We ran r2SCAN+rVV10 on RbLaS₂ (R3̄m) and found that its VB1–VB2 splitting is 0.00 eV.

When KHg₂ZnF₈ (P1̄) is calculated with r²SCAN, the dNN(Zn–F) is 1.97 Å, the dNN(Hg–F) is 2.11 Å and the dNN(K–F) is 2.54 Å.